Computed values

At the the Boltzmann equation for a metal (r2SCAN, scaled by Ziman's formula, with PBEsol's spin-orbit correction) level, the Ta-Ga compound Ta3Ga2 (P4/mbm) (spin-orbit: if heavy) shows a phonon-limited resistivity at 77 K from the Ziman formula (r2SCAN, including any spin-orbit correction) of 3.13 μΩ cm.
According to r2SCANh, of the electrons alone, at long wavelengths, lead lanthanum titanium oxide (Pb4La4Ti7O24) (P3) has a n of 2.429 and a birefringence magnitude of 0.137.
At the r2SCAN+U level, h-gadolinium orthoferrite shows a lowest optical phonon frequency at Γ of 75 1/cm.
According to vdW-DF-cx, 1T-germanium disulfide (P-3m1) has a magnetic moment per atom of 0.0 μB/atom.
At the DFT-r2SCAN level, Pb2Lu2O5 (P-4m2) shows a volume of 17 Å³/atom.
At the r2SCAN+rVV10 level, Ag3Ru4Te8SBr (Pmn2_1) shows a calculated bandgap of 0.0 eV.
At the PBE0 level, Sr(N3)2 (Fddd) shows a calculated bandgap of 5.8 eV.
According to Meep, on r2SCAN with the gap of HSE06, BaPbTi2O6 (I4mm) (gap: HSE06, wavelength: 215, period: 87, width: 26, height: 130) has an extinction ratio of the wire-grid polarizer at 215 nm of 37.9 dB and a TM transmittance of the wire grid at 215 nm of 37 %.